Calculated properties

Compound & Symmetry & Theory & Result \\
\hline
Y3AgGa12 & P4/mmm & r²SCAN & average atomic basin volume of yttrium from Bader analysis 15.4 Å3; average atomic basin volume of silver from Bader analysis 18.2 Å3; average atomic basin volume of gallium from Bader analysis 19.7 Å3 \\
monoclinic FeAsP & P2₁/c & r2SCAN shifted to the HSE06 gap & index of refraction at 589 nm along a principal axis tilted 6° from a 4.44; RI at 589 nm (close to the ab-plane normal) 4.67; refractive index n_b at 589 nm 5.24 \\
triclinic SrCaMnP₂O₈ & P-1 & r2SCAN+U & largest local spin moment inside an integration sphere 4.14 Bohr magnetons \\
tetragonal Pt₄MnCa₂Si₃ & P-4m2 & r²SCAN & atomic volume 18 Å^3/atom \\